Calculated properties

HCOOH* dissociation to HCOO* + H* on CO/Ru(10-15) with 8.9 CO species/nm², lateral cell area: 1.35 nm² by RPBE//rev-vdW-DF2 (remark: not checked against measurements; the layer rearranges into a higher form than its reference, and a lower one may exist; the search may have missed a lower arrangement of the layer) → reaction energy (each species adsorbed separately) -0.33 eV